First-principles data

Task: estimate the DFT (r2SCAN) result for La2GeN (space group Cmcm).
Answer: reflectance dip wavelength 440 nm and reflectance at the dip 35 %

Task: estimate the DFT (r2SCAN) result for HfZr3Se6 (space group C2/m).
Answer: free-carrier plasma frequency 3.69 eV, vF,rms 4.97 ×10⁵ m/s, ρλ 19.4 ×10⁻¹⁶ Ω m², smallest intraband plasma frequency 2.68 eV, maximum plasma frequency 4.14 eV and product of bulk resistivity and mean free path (ρ0λ) along the optimal axis 16.4 ×10⁻¹⁶ Ω m²

Q: What does DFT (r2SCAN) give for Sr2Pt4ZnGa3 (space group P-4m2)?
A: The Re εr at 633 nm wavelength is -9.0 and the ε2 at 633 nm is 13.

Task: estimate the DFT (r2SCAN) result for CeCo2Si2 (space group I4/mmm).
Answer: C11 219 GPa, C12 66.7 GPa, C13 101 GPa, C33 187 GPa, C44 98.4 GPa and C66 81.0 GPa

Q: What does r2SCAN+rVV10 give for Rb4P3 (space group Cmcm)?
A: The mh* (∥ c) is 1.3 m_0, the hole effective mass along [010] is 5.1 m_0 and the m*h,a is 18 m_0.

Q: What does DFT (r2SCAN) give for Ti6Sn2N (space group Fm-3m)?
A: The Ti 3d contribution to N(EF) in states per eV per Ti atom is 0.65, the Sn 5s contribution to N(EF) in states per eV per Sn atom is 0.004, the Sn 5p contribution to N(EF) in states per eV per Sn atom is 0.070 and the N 2p contribution to N(EF) in states per eV per N atom is 0.024.

Task: estimate the DFT (r2SCAN) result for KNpO4 (space group P21/c).
Answer: energy above the convex hull 46 meV/atom, energy of cohesion 5.37 eV atom⁻¹, mass per unit volume 5.53 g cm⁻³ and energy of formation including the spin-orbit interaction -2.657 eV atom⁻¹

Q: What does DFT (r2SCAN) give for Sc2Co3Si (space group R-3m)?
A: The free-carrier plasma frequency is 3.54 eV, the vF,rms is 3.47 ×10⁵ m/s, the ρλ is 16.7 ×10⁻¹⁶ Ω m², the smallest intraband plasma frequency is 2.98 eV, the maximum plasma frequency is 4.45 eV and the product of bulk resistivity and mean free path (ρ0λ) along the optimal axis is 12.4 ×10⁻¹⁶ Ω m².

Q: What does DFT (r2SCAN) give for La2AgAuSn2 (space group P3m1)?
A: The number of electrons in occupied 5d states per Au atom is 9.6, the DOS-weighted average of E − EF over occupied Au 5d states is -5.16 eV, the number of electrons in occupied 5s states per Sn atom is 1.4, the DOS-weighted average of E − EF over occupied Sn 5s states is -7.78 eV, the number of electrons in occupied 5p states per Sn atom is 3.1 and the DOS-weighted average of E − EF over occupied Sn 5p states is -2.41 eV.

Q: What does r2SCAN+U give for ZnCoGe2O6 (space group P-1)?
A: The Pugh's ratio B/G is 2.11, the longitudinal speed of sound is 5.73 km s⁻¹, the transverse sound velocity is 3.09 km s⁻¹, the average elastic wave velocity vm is 3.45 km s⁻¹, the characteristic Debye temperature Θ is 459 K and the minimum lattice thermal conductivity is 1.3 W/(m·K).

Task: estimate the DFT (r2SCAN) result for Ni8GaSb2 (space group C2/m).
Answer: formation enthalpy -0.09 eV atom⁻¹

Q: What does r2SCAN+U give for VSb3(PO4)6 (space group R3)?
A: The mean V Bader volume is 7.8 Å^3, the mean Sb Bader volume is 8.4 Å^3, the mean P Bader volume is 2.7 Å^3 and the mean O Bader volume is 15.8 Å^3.